| Formula | Space group | System | Functional | Density of states within about 0.4 eV of the Fermi level [states/eV per atom] |
|---|---|---|---|---|
| Y2IrNiAl | Imm2 | - | DFT (r2SCAN) | 0.696 |
| Sr2Mg5Si3 | Cmm2 | - | rMS-RPBEl | 0.253 |
| Ta3Nb3W2C4 | P3m1 | Va_C^{×} center (next to 6 Ta), 48-atom simulation cell | r2SCAN+SOC | 0.382 |
| LiBa2PtO6 | Fm-3m | Va_Li^{×} center, 40-atom simulation cell | WC | 0.761 |
| gamma-MoC | P-6m2 | N substituting for C, 1 in 18 | DFT (r2SCAN) | 0.187 |
| Sr2ScZrO6 | P2_1/c | - | GAM | 0.912 |
| LaAuZn2Si | C2 | - | DFT (r2SCAN) | 0.344 |
| Ca3Pt8In | R3m | - | optB88-vdW | 0.471 |
| WAl3 | Pmm2 | W_Al^{×} center (site 1 of 3), 32-atom simulation cell | DFT (r2SCAN) | 0.361 |
| Ti5Se4 | I4/m | Pb_Ti center (7-fold site), 1 in every 15 substituted | r2SCAN+SOC | 0.676 |
| HfTi2SnS8 | C2/m | As_S center (next to 1 Hf and 2 Ti), 1 in every 32 substituted | DFT (LDA) | 0.292 |
| MgLaRu2Ge2 | P4mm | - | optB88-vdW | 0.428 |